Simulation summary

| formula | space group | method | density of states at the Fermi level [per eV per atom] |
|---|---|---|---|
| KPd2Bi2 | #12 | r2SCAN+rVV10 | 0.49 |
| Li2Ag2Al | #12 | DFT-r2SCAN | 0.33 |
| OsTe2 | Pa-3 | DFT-r2SCAN | 0.015 |
| ZrAu6Al2 | #164 | DFT-r2SCAN | 0.42 |